| Formula | Case | Theory | Remark | Result |
|---|---|---|---|---|
| an As vacancy near the interface of HfO2 on GaAs(110) | 0.9 Å into the GaAs from interface 1, the upper (110) face of GaAs against HfO2, at a site bonded to 3 Ga + 1 Hf | hybrid DFT (HSE06) | one site in one model; the defect moves or rebonds away from this site; this method missed its lab check | isotropic As-75 hyperfine coupling of the atom with the most spin (charge state -2) 146.2 MHz |
| Si on As's site with added H near the interface of Al2O3 on As-terminated In0.5Ga0.5As(001) | depth 3.8 Å in the In0.5Ga0.5As, upper As-terminated (001) face against Al2O3, interface 1 | hybrid DFT (HSE06) | one site in one model; the passivant doesn't stay bonded at the defect; its depth differs with its charge; this method missed its lab check | isotropic As-75 hyperfine coupling of the atom with the most spin (charge state -1) 469.0 MHz |